According to r2SCAN + transition-state theory, an H-occupied O vacancy in amorphous In-Sc oxide with In:Sc = 5:1 (average over sites) (remark: a learned potential made the glass; not checked against measurements; in r2SCAN it would probably ionise first at some sites) has a log10 of the lowest-barrier hop's rate per second (charge +1, from H on metal to a hydroxyl, at 100 °C) of -5.8, a log10 of the lowest-barrier hop's rate per second (charge +1, from H on metal to a hydroxyl, at 250 °C) of -0.4 and a log10 of the lowest-barrier hop's rate per second (charge +1, from H on metal to a hydroxyl, at 400 °C) of 2.7.

According to DD-PBE0 + transition-state theory with r2SCAN prefactors, H_i in a-Ga-Sn-O (Ga:Sn = 1:1) (average over sites) (remark: a learned potential made the glass; not checked against measurements) has a log10 of the lowest-barrier hop's rate per second (charge +1, the proton moves to another O, at 100 °C) of 5.0, a log10 of the lowest-barrier hop's rate per second (charge +1, the proton moves to another O, at 250 °C) of 7.2 and a log10 of the lowest-barrier hop's rate per second (charge +1, the proton moves to another O, at 400 °C) of 8.5.

According to HSE06 (relaxed in HSE06) + transition-state theory with r2SCAN prefactors, H_i in a-In-Sb-O (In:Sb = 5:1) (average over sites) (remark: a learned potential made the glass; not checked against measurements) has a log10 of the lowest-barrier hop's rate per second (charge +1, the proton moves to another O, at 100 °C) of 4.7, a log10 of the lowest-barrier hop's rate per second (charge +1, the proton moves to another O, at 250 °C) of 7.1 and a log10 of the lowest-barrier hop's rate per second (charge +1, the proton moves to another O, at 400 °C) of 8.4.

According to DD-PBE0 + transition-state theory with r2SCAN prefactors, two H sitting in one O vacancy of amorphous In-Ga oxide having In:Ga = 1:1 (average over sites) (remark: a learned potential made the glass; not checked against measurements) has a log10 of the lowest-barrier hop's rate per second (charge 0, from two H on metals to one H on metal and a hydroxyl, at 100 °C) of -3.6 and a log10 of the lowest-barrier hop's rate per second (charge 0, from two H on metals to one H on metal and a hydroxyl, at 250 °C) of 1.2.

According to HSE06 + transition-state theory with r2SCAN prefactors, one F atom replacing one O atom in amorphous In-Ga-Zn oxide (In:Ga:Zn atomic ratio 2:1:3) (average over sites) (remark: a learned potential made the glass; not checked against measurements; a lower hop is often missed; one hop doesn't show how mobile it is) has a log10 of the lowest-barrier hop's rate per second (charge +1, F moves to another place, at 100 °C) of -12.8, a log10 of the lowest-barrier hop's rate per second (charge +1, F moves to another place, at 250 °C) of -5.6 and a log10 of the lowest-barrier hop's rate per second (charge +1, F moves to another place, at 400 °C) of -1.6.

According to DD-PBE0 + transition-state theory with r2SCAN prefactors, O_i in a-In-Zn-O (In:Zn = 1:1) (average over sites) (remark: a learned potential made the glass; not checked against measurements; it may sooner change its charge at most sites; a lower hop is often missed) has a log10 of the lowest-barrier hop's rate per second (charge -2, the spare oxide ion moves on, at 100 °C) of 2.6, a log10 of the lowest-barrier hop's rate per second (charge -2, the spare oxide ion moves on, at 250 °C) of 5.6 and a log10 of the lowest-barrier hop's rate per second (charge -2, the spare oxide ion moves on, at 400 °C) of 7.2.

At the r2SCAN + transition-state theory level, chlorine substituting for oxygen in amorphous indium gallium oxide with In:Ga = 2:1 (average over sites) (remark: a learned potential made the glass; not checked against measurements; a lower hop is often missed; one hop doesn't show how mobile it is) shows a log10 of the lowest-barrier hop's rate per second (charge +1, Cl moves to another place, at 100 °C) of -9.1, a log10 of the lowest-barrier hop's rate per second (charge +1, Cl moves to another place, at 250 °C) of -2.8 and a log10 of the lowest-barrier hop's rate per second (charge +1, Cl moves to another place, at 400 °C) of 0.7.

At the DD-PBE0 + transition-state theory with r2SCAN prefactors level, interstitial O in amorphous In-Ga-Zn oxide (In:Ga:Zn = 3:1:1) (mean over sites) (remark: a learned potential made the glass; not checked against measurements; it may sooner change its charge at most sites; a lower hop is often missed) shows a log10 of the lowest-barrier hop's rate per second (charge 0, the O-O bond passes to another pair of O, at 100 °C) of -5.8, a log10 of the lowest-barrier hop's rate per second (charge 0, the O-O bond passes to another pair of O, at 250 °C) of -0.3 and a log10 of the lowest-barrier hop's rate per second (charge 0, the O-O bond passes to another pair of O, at 400 °C) of 2.8.